Computed values

With HSE06, we obtain for the In_Hf–F_i pair in monoclinic hafnium oxide (space group P21/c) (remark: In_Hf–F_i(0) can rearrange into a lower defect; the host may rearrange around In_Hf–F_i(0); In_Hf–F_i can rearrange into a lower defect; the host may rearrange around F_i(0); F_i can rearrange into a lower defect) a complex binding energy ((In_Hf-F_i) (q = 0) formed from In_Hf (q = 0) + F_i (q = 0), positive means attraction) of 1.76 eV. Calculations on the La_Hf–Si_Hf pair in ordered Hf0.5Zr0.5O2 (space group Pc) (ordered alloy structure) with HSE06 yield a complex binding energy ((La_Hf-Si_Hf) (q = 0) formed from La_Hf (q = -1) + Si_Hf (q = +1), positive means attraction) of 0.69 eV. Calculations on the In_Ga–S_O pair in beta-gallium oxide (space group C2/m) with HSE06 (remark: In_Ga–S_O(+4) may not be converged; S_O(+4) may not be converged; the host may rearrange around S_O(+4)) yield a complex binding energy ((In_Ga-S_O) (q = +4) formed from In_Ga (q = 0) + S_O (q = +4), positive means attraction) of -0.17 eV. With HSE06, we obtain for the Li_Zn–Li_i pair in wurtzite zinc oxide (remark: a level of Li_Zn(0) may be missing; Li_Zn probably holds its hole too weakly here) a complex binding energy (EF at the VBM, positive means attraction) of 0.73 eV and a complex binding energy (neutral pair from neutral constituents, positive means attraction) of 3.26 eV. With HSE06, we obtain for the Al_Zr–Ca_Zr pair in monoclinic zirconia (space group P21/c) (remark: the host may rearrange around Al_Zr–Ca_Zr(-1); the host may rearrange around Ca_Zr(0)) a complex binding energy ((Al_Zr-Ca_Zr) (q = -1) formed from Al_Zr (q = -1) + Ca_Zr (q = 0), positive means attraction) of 1.31 eV. Calculations on the Li_Zn–Si_Ga pair in IGZO (InGaZnO4) (space group P2/m) (ordered alloy structure) with PBE0 yield a complex binding energy ((Li_Zn-Si_Ga) (q = +1) formed from Li_Zn (q = 0) + Si_Ga (q = +1), positive means attraction) of 0.25 eV and a complex binding energy ((Li_Zn-Si_Ga) (q = 0) formed from Li_Zn (q = -1) + Si_Ga (q = +1), positive means attraction) of 0.45 eV. Calculations on Ca on Ga's site next to S on N's site in wurtzite GaN (space group P63mc) with HSE06 yield a complex binding energy (EF at the VBM, positive means attraction) of 0.22 eV, a complex binding energy (EF at midgap, positive means attraction) of 0.46 eV, a complex binding energy (EF at the CBM, positive means attraction) of 0.46 eV and a complex binding energy (neutral pair from neutral constituents, positive means attraction) of 3.17 eV. Calculations on the C_Al–N_O pair in alpha-alumina (space group R-3c) with HSE06 (remark: C_Al–N_O(+4) has rearranged away from the named sites) yield a complex binding energy ((C_Al-N_O) (q = +4) formed from C_Al (q = +1) + N_O (q = +3), positive means attraction) of 2.75 eV.